Simulation summary

compound, space group, system, method, result
orthorhombic MoW, "Cmmm, orthorhombic", +1.5% (010) biaxial strain, GGA-PBE, longest W–neighbour distance in the first coordination sphere 2.787 Å; out-of-plane strain ε⊥ for the (010) orientation -1.335 %
orthorhombic WBi2O6, "Aea2, orthorhombic", -0.8% strain applied along the [001] axis, GGA-PBEsol, longest W–neighbour distance in the first coordination sphere 1.869 Å; average lateral strain 0.143 %